With r2SCAN, we obtain for HfTiC (space group Pmmn) an absorption of a small sphere in water (400 to 700 nm) of 16 μm²/μm³ and an absorption of a small sphere in water (700 to 1350 nm) of 6.5 μm²/μm³.
With r2SCAN, we obtain for BaRh$_{2}$Sn (space group P6$_{3}$/mmc) an absorption of a small sphere in water (400 to 700 nm) of 19 μm²/μm³ and an absorption of a small sphere in water (700 to 1350 nm) of 5.6 μm²/μm³.
With r2SCAN, we obtain for HfZrRhPd (space group F-43m) an absorption of a small sphere in water (400 to 700 nm) of 26 μm²/μm³ and an absorption of a small sphere in water (700 to 1350 nm) of 4.3 μm²/μm³.
With r2SCAN, we obtain for YNiCu2Ga (space group Imm2) an absorption of a small sphere in water (400 to 700 nm) of 22 μm²/μm³ and an absorption of a small sphere in water (700 to 1350 nm) of 4.1 μm²/μm³.